Calculated properties

Calculations on ZnBe2Te3 (No. 9) with r2SCAN yield a calculated energy band gap of 2.39 eV.
Calculations on V2AlN (No. 194) with r2SCAN yield a calculated energy band gap of 0.00 eV.
Calculations on MgHgTe2 (No. 122) with G0W0 with spin-orbit coupling yield a calculated energy band gap of 1.62 eV.
With LDA, we obtain for Ni8Ru (No. 139) a calculated energy band gap of 0.00 eV.
With r²SCANh, we obtain for Cs3IO5 (No. 63) a calculated energy band gap of 3.84 eV.
With HSE06, we obtain for K2Mg3S4 (No. 13) a calculated energy band gap of 4.15 eV.
With DD-r²SCANH with spin-orbit coupling, we obtain for AgZn2InS4 (No. 121) a calculated energy band gap of 2.61 eV. Experiment gives Ag0.5In0.5ZnS2 (alloy) an optical gap of 1.95 eV (solid solution of ZnS and AgInS2).
With r²SCAN+U, we obtain for MgV2O6 (No. 15) a calculated energy band gap of 3.27 eV.
With HSE06, we obtain for double perovskite Ba2SmSbO6 (remark: 4f levels left out) a calculated energy band gap of 5.80 eV.
Calculations on MgCdPo2 (No. 160) with HSE06 yield a calculated energy band gap of 0.88 eV.
Calculations on AgZn3InS5 (No. 1) with HSE06 yield a calculated energy band gap of 2.41 eV.
With HSE06+D3, we obtain for Al2SbP (I-42d) a calculated energy band gap of 1.74 eV.
With HSE06, we obtain for In5PbSb3Te (P1) a calculated energy band gap of 0.00 eV.
With HSE06, we obtain for CuAlGeTe4 (No. 82) a calculated energy band gap of 0.96 eV.
Calculations on Gd4Ga2O9 (P21/c) with HSE06 yield a calculated energy band gap of 5.23 eV.
Calculations on Sc2S3 (No. 148) with r²SCAN+rVV10 yield a calculated energy band gap of 2.19 eV. When Sc2S3 (Fddd) is measured, the band gap is 2.8 eV.